DFT results

* trirutile Ta₂VO₆, (110) slab: DFT (r2SCAN) electron work function 4.24 eV
* Zr₅CuSb₃ in P6₃/mcm, no. 193, (10-10) slab: DFT (r2SCAN) electron work function 4.11 eV
* Cr₂Se₃ (dichromium triselenide) in P-31c, no. 163, (2-1-12) slab: DFT (r2SCAN) electron work function 5.28 eV
* D022-TiGa₃, (112) slab: DFT (r2SCAN) electron work function 4.14 eV
* NaPd₅Si₂ in Immm, no. 71, (001) slab: DFT (r2SCAN) electron work function 3.53 eV
* ScCo₂Si₂ in I4/mmm, no. 139, (103) slab, nonmagnetic calculation: DFT (r2SCAN) electron work function 4.46 eV
* B2 ScAl, (211) slab: DFT (PBEsol) electron work function 3.53 eV
* Hf₄TcZn₃ in P4/mmm, no. 123, (104) slab: DFT (r2SCAN) electron work function 4.33 eV
* CaAu₂Cd₅ in Immm, no. 71, (110) slab: DFT (PBEsol) electron work function 3.39 eV
* V₂Mn₄Al₃ in P-3m1, no. 164, (02-23) slab: DFT (r2SCAN) electron work function 3.82 eV
* Ir₃Zn₂Si in P-3m1, no. 164, (11-20) slab: DFT (r2SCAN) electron work function 5.09 eV
* LaMnRhSi₂ in I-4m2, no. 119, (001) slab: DFT (r2SCAN) electron work function 1.96 eV
* NdNi₂Bi₂ in P4/nmm, no. 129, (112) slab, nonmagnetic calculation: DFT (r2SCAN) electron work function 3.88 eV
* Cu₁₃Ga₂ in P-1, no. 2, (112) slab: DFT (r2SCAN) electron work function 4.85 eV
* Ti2S3 in C2/m, (10-1) surface: DFT (r2SCAN) electron work function 4.58 eV
* Ti₈AlC₄ in I4/m, no. 87, (310) slab: DFT (r2SCAN) electron work function 3.73 eV
* NiGaSn in Pnma, no. 62, (100) slab, nonmagnetic calculation: DFT (r2SCAN) electron work function 4.60 eV
* Ca₄Ni₃C₅ in C2/m, no. 12, (201) slab, nonmagnetic calculation: DFT (r2SCAN) electron work function 3.22 eV
* Zr₂Si (dizirconium silicide) in I4/mcm, no. 140, (101) slab: DFT (r2SCAN) electron work function 3.26 eV
* Mn6Fe7 in R-3m, (10-14) surface: DFT (r2SCAN) electron work function 4.13 eV
* MnGaSi in P4/nmm, (001) surface: DFT (r2SCAN) electron work function 4.80 eV
* TaCu3 in Fm-3m, (110) surface: DFT (r2SCAN) electron work function 4.58 eV
* Fe3CoGa in R-3m, (10-10) surface: DFT (r2SCAN) electron work function 4.16 eV
* TiGe in Pnma, no. 62, (211) slab: DFT (PBEsol) electron work function 4.14 eV
* Ti₃Si in P6₃/mmc, no. 194, (0001) slab: DFT (r2SCAN) electron work function 4.34 eV
* Mn3Fe2Si3 in P63/mcm, (10-10) surface: DFT (r2SCAN) electron work function 4.91 eV
* HfNb6Mo2 in C2/m, (203) surface: DFT (r2SCAN) electron work function 4.52 eV
* Au₇CdAl₂ in I4/mmm, no. 139, (114) slab: DFT (r2SCAN) electron work function 4.74 eV
* HfFeAl in Cmcm, (010) surface: DFT (r2SCAN) electron work function 4.01 eV
* HfV₂Ga₄ in I4/mmm, no. 139, (112) slab: DFT (r2SCAN) electron work function 4.45 eV
* Ti₅Al₂C₃ MAX phase, (01-12) slab: DFT (r2SCAN) electron work function 3.98 eV
* Y₂Ru in Pnma, no. 62, (010) slab: DFT (r2SCAN) electron work function 2.81 eV